r²SCAN predicts that H in an interstitial position adjacent to a substitutional Al impurity at the La site in A-type lanthanum oxide (charge +1, C1 but nearly Cs symmetry, local vibrational mode: the highest of 7, mainly a stretch of O-H) has a single-mode anharmonic fundamental ν01 of 3393 cm^-1, a ν_anh(0→2) of 6590 cm^-1, an anharmonic fundamental frequency with H replaced by D of 2507 cm^-1, an anharmonic isotopic frequency ratio ν_H/νD of 1.353 and a percentage change in wavenumber from harmonic to anharmonic of -5.2 %. r²SCAN predicts that H in an interstitial position in tetragonal strontium titanate (#140) (charge +1, C1 but nearly C2v symmetry, local vibrational mode: the highest of 2, mainly a stretch of O-H) (remark: the perfect host has unstable modes in r2SCAN) has a single-mode anharmonic fundamental ν01 of 3417 cm^-1, a ν_anh(0→2) of 6629 cm^-1, an anharmonic fundamental frequency with H replaced by D of 2525 cm^-1, an anharmonic isotopic frequency ratio ν_H/νD of 1.353 and a percentage change in wavenumber from harmonic to anharmonic of -5.4 %. r²SCAN gives interstitial H next to interstitial H in zinc-blende GaSb (F-43m) (charge 0, C1 but nearly Cs symmetry, local vibrational mode: the highest of 4, mainly a stretch of H-H) a single-mode anharmonic fundamental ν01 of 3807 cm^-1, a ν_anh(0→2) of 7294 cm^-1, an anharmonic v = 0 → 1 transition wavenumber on deuteration of both H sites of 2757 cm^-1, an anharmonic isotopic frequency ratio ν_H/νD of 1.381 and a percentage change in wavenumber from harmonic to anharmonic of -7.4 %.